DFT results

PBE+D3(BJ) predicts that rhombohedral LaYGeI2 (R3m) has a lowest optical phonon frequency at Γ (imaginary shown as negative) of 56.46 cm-1.

r2SCAN meta-GGA predicts that cubic Li2AgGe(110) surface (Fm-3m) (4.4 Å film) has a calculated band-gap energy of 0.00 eV.

MACE-MPA-0 (machine-learned potential) gives tetragonal Zr2N(001) surface (P42/mnm) (8.2 Å film) a specific surface energy of 2.09 J/m².

DFT-LDA gives a sheet of NbWS2Se2 (Cm) (1 layer) a near-Fermi-level density of states (DOS, window half-width ≈ 0.2 eV) of 0.559 states/eV per atom.

DFT (PBEsol) predicts that a neutral magnesium-on-zinc antisite (MgZn) in cubic ordered Mg0.75Zn0.25O (Pm-3m) (32-atom cell, from the pure elements) has an E_form of -2.84 eV.

CHGNet 0.3.0 (machine-learned potential) predicts that cubic ordered Al0.25Ga0.75N (P-43m) has an average volume per atom of 11.4 A^3/atom.

DFT (PBE) predicts that the (010) surface of LiBeBO3 (P-1) (7.9 Å film) has a conduction band minimum below the vacuum level of 1.15 eV.

DFT-LDA gives an atomically thin sheet of 1T-SnS2 (3 layers) a conduction band minimum below the vacuum level of 5.41 eV. Experimentally, SnS2 (P-3m1) has an electron affinity of 4.2 eV.

DFT (PBEsol) predicts that B2 RhIn(110) surface (11.3 Å film) has a near-Fermi-level density of states (DOS, window half-width ≈ 0.2 eV) of 0.408 states/eV per atom.

DFT (PBE) predicts that a neutral copper interstitial defect (Cu_i) in monoclinic LaYNb2O8 (C2) (24-atom cell, from the pure elements) has an E_form of 3.95 eV.

HSE06@PBE predicts that rhombohedral BiAlO3(11-20) surface (5.4 Å film) has an ionisation energy of 5.67 eV.

DFT (PBEsol) predicts that a neutral tin monovacancy (VSn) (next to 4 Ge) in trigonal SnGeSi (P3m1) (24-atom cell, from the pure elements) has an E_form of 2.08 eV.